DFT results

Calculations on Ta2W4Ru (R-3m, no. 166) with r2SCAN+SOC yield a mean density of states in a window of roughly ±0.2 eV centred on EF of 0.500 states/eV per atom.
With GGA-PBEsol, we obtain for Sr3GaPO3 (P6_3/mmc, no. 194) a formation energy of -1.9 eV per atom.
Experimentally, unstrained AuSn2 (Pbca) has a band gap of 0 eV (a metal, no gap). With HSE06 hybrid DFT, we obtain for AuSn2 (Pnnm) (+1.5% biaxial strain in the (010) plane) a computed band gap of 0.0 eV.
Calculations on HfTiS6 (Pm, no. 6) with rVV10 yield a min. optical phonon freq. at Γ (imag. as negative) of 54.42 1/cm.